Computed values

Rb2CrH5 (space group P4/mmm, No. 123), neutral missing rubidium atom, 32-atom host supercell
functional: revM11
remark: not the ground state
theoretical width of the largest electronic gap close to E_F: 4.310 eV
theoretical energy gap between occupied and unoccupied states: 0.000 eV
net spin magnetic moment per cell: 11 μ_B
maximum local spin moment: 3.053 μ_B

MgInSiN3 (space group Cc)
functional: RS-DDH
theoretical width of the largest electronic gap close to E_F: 3.651 eV
theoretical energy gap between occupied and unoccupied states: 3.651 eV